Simulation summary

1. B-type O3Sc2 [C2/m]: r2SCAN highest principal lattice thermal conductivity (LTC) at 300 K from an r2SCAN phonon BTE calculation 7.79 W/m·K
2. rhombohedral CuGePS [R3m]: HSE06 calculated E_gap 0.66 eV
3. CuCd2AlS4 [I-4]: AMSET without the carriers' screening of phonons (r²SCAN's bands fitted to HSE06's, with spin-orbit coupling) electron mobility at 600 K (AMSET) 75 cm² V⁻¹ s⁻¹, AMSET power factor at 600 K and optimal electron doping 3.9 μW/(cm K²), n-type Seebeck coefficient S (10¹⁹ cm⁻³, 600 K, AMSET) -197 uV/K, zT_max (n-type, 600 K, assumed κ_lat) 0.20, electron drift mobility along the second-best axis at T = 600 K from AMSET 76 cm² V⁻¹ s⁻¹, inverse electron lifetime due to polar phonons in the impurity-free crystal at 600 K 96.7 per ps
4. CuPt-ordered Ga2AsP [R3m]: r2SCAN formation energy from the elements -0.47 eV atom⁻¹
5. trigonal Nb2Ta6Ti [P-3m1]: the bands' velocities (r²SCAN, with PBEsol's spin-orbit correction) Drude plasma frequency calculated with r2SCAN 4.48 eV
6. orthorhombic HfN2Ti2(105) [Immm]: r2SCAN workfunction 3.12 eV
7. Dy5Sb2 [Cmcm], (010) surface: r²SCAN+rVV10 surface energy per unit area 0.99 J/m2
8. Sc6Te2S [P21/c]: r2SCAN volume per atom 22.7 A^3/atom
9. orthorhombic AlBaPt2 [Pnma]: r2SCAN formation energy from the elements -0.86 eV atom⁻¹
10. orthorhombic BCaO4Sc [Pnma]: r²SCAN, of the electrons alone, at long wavelengths birefringence Δn 0.020, optical refractive index 1.831
11. orthorhombic GeNZr3 [Cmcm]: r2SCAN clean-limit coherence length (r2SCAN) 1915 nm, clean-limit London penetration depth (r2SCAN) 71 nm, r2SCAN-calculated λ × mean-squared phonon energy 303 meV², electron-phonon-coupling-weighted log-average phonon energy 22.9 meV
12. Cu2MgSiS4 [Pmn21]: r²SCAN+U net spin moment 0.00 μB/atom
13. spinel MgSe4Y2(100): r2SCAN surface energy per unit area 0.55 J/m2
14. monoclinic AsMg2P3Pb2 [C2]: r²SCAN+rVV10 compression modulus 54 GPa
15. orthorhombic Fe14SiTi [Cmmm]: r2SCAN largest site-resolved magnetic moment 2.81 μ_B, volume magnetization μ_0M 2.09 T, absolute spin polarisation at the Fermi level 39 %, min(E_non-FM) − E_FM 62 meV per magnetic atom
16. BaSbTe3 [P212121]: r²SCAN+rVV10 formation energy from the elements -0.94 eV atom⁻¹